formula  space group  case  method  remark  result
tetragonal Au5AgGa  P4/mmm  Li-on-Ga substitution (Li_Ga), 1 in 4  DFT-PBEsol  -  substitutional energy -0.1 eV
WMo2S5Te  Cm  -  r2SCAN+D3(BJ)  -  formation enthalpy -0.9 eV atom⁻¹
RbAgS3  C2/c  -  r2SCAN+SOC  doubtful: it includes the strain energy of another functional's geometry  formation enthalpy -0.5 eV atom⁻¹
tetragonal Nb2PtNi  P4/mmm  neutral Pt-site vacancy (V_Pt), 32-atom cell  DFT-r2SCAN  -  mean radial shift ⟨Δr⟩ of the defect's first neighbours (negative if inward) -0.033 angstrom; largest displacement of a host atom 0.098 angstrom
Sc3PtZn3Si2  P-62m  (10-10) surface, 22.5 Å film  DFT (LDA)  -  density of states N(E) averaged over approximately EF ± 0.2 eV 0.416 states/eV per atom
Mg2ScSbO6  R3  neutral Mg vacancy (site 2 of 2), 40-atom cell, from the pure elements  DFT (LDA)  doubtful: it includes the strain energy of another functional's geometry  ΔEf 9.7 eV
Ti3TaWC5  R3m  neutral C vacancy (site 4 of 5), 40-atom cell, from the pure elements  DFT-r2SCAN  -  ΔEf 0.1 eV
LuScAg4O8  I-4  -  DFT-PBEsol  -  formation enthalpy -1.4 eV atom⁻¹
hexagonal La2CrAl3(10-10) slab  P63/mmc  14.8 Å film  N12  -  density of states N(E) averaged over approximately EF ± 0.2 eV 0.826 states/eV per atom; spin polarisation in the vicinity of the Fermi level -3.81 %; largest on-site spin moment 2.868 μB
triclinic Cd2Zn3Hg3S6Se2  P1  -  DFT-HSE06  doubtful: it includes the strain energy of another functional's geometry  formation enthalpy -0.6 eV atom⁻¹
trigonal Sb2Se  P-3m1  Pb-on-Sb substitution (Pb_Sb) (site 3 of 3), 1 in 24  r2SCAN+D3(BJ)  -  a 4.171 angstrom; mean dopant-site bond length (CN = 3) 2.942 angstrom; atomic volume change ΔΩ/Ω0 -0.110 %
LaFeSn3  I4mm  (100) surface, 4.7 Å film  DFT-r2SCAN  -  E_vac − EF 3.9 eV
orthorhombic Fe3RhPd2(100) slab  Cmmm  7.5 Å film  DFT-PBEsol  -  density of states N(E) averaged over approximately EF ± 0.2 eV 1.066 states/eV per atom; spin polarisation in the vicinity of the Fermi level -53.19 %; largest on-site spin moment 3.075 μB
Heusler MgPd2Sb(110) slab  -  6.8 Å film  DFT-HSE06  -  density of states N(E) averaged over approximately EF ± 0.2 eV 0.454 states/eV per atom
Na2SnBr4  Cmmm  neutral Br vacancy (4-fold site), 28-atom cell  DFT-r2SCAN  -  theoretical max. energy gap near EF 1.563 eV; theoretical HOMO-LUMO gap 0.686 eV
rhombohedral Ti3Mo2  R-3m  -  DFT-r2SCAN  -  volume 16 Å³/atom
orthorhombic RuAl6  Cmcm  Co-on-Ru substitution (Co_Ru), 1 in 4  DFT-r2SCAN  -  substitutional energy 1.3 eV
tetragonal HfZrTi2As2(100) slab  I4mm  3.7 Å film  DFT-HSE06  doubtful: it includes the strain energy of another functional's geometry  E_surf 2.1 J m⁻²
trigonal TiSi3TaC5  P3m1  Mo-on-Ta substitution (Mo_Ta), 1 in 4  HISS  -  density of states N(E) averaged over approximately EF ± 0.4 eV 0.125 states/eV per atom
orthorhombic TaMoW2Se8  Pmm2  -  rev-vdW-DF2  -  density of states N(E) averaged over approximately EF ± 0.4 eV 0.319 states/eV per atom; formation energy referenced to the Pmm2 phases of TaW3Se8 and TaMo3Se8 -0.753 meV per atom
orthorhombic Cd2HgZnSe4  Amm2  neutral Cd-site vacancy (V_Cd), 32-atom cell  DFT-r2SCAN  -  mean radial shift ⟨Δr⟩ of the defect's first neighbours (negative if inward) -0.198 angstrom; largest displacement of a host atom 0.369 angstrom
tetragonal Mg3ScPt12  P4/mmm  -  r2SCAN+SOC  -  density of states N(E) averaged over approximately EF ± 0.4 eV 0.736 states/eV per atom
rhombohedral PtNi3GeSi3  R3  -  DFT-r2SCAN  -  density of states N(E) averaged over approximately EF ± 0.4 eV 0.369 states/eV per atom
hexagonal ScCu3Ga2  P63/mmc  -  DFT-PBEsol  -  formation enthalpy -0.3 eV atom⁻¹